First-principles data

ordered In0.25Al0.75P (Cm), (010)-oriented surface, slab thickness = 9.8 Å
functional: DFT-LDA
electron affinity (EA): 4.10 eV

La2Ir4ZnGe3 (P-4m2)
functional: HSE
average DOS within approximately ±0.4 eV of the Fermi level: 0.443 states/eV per atom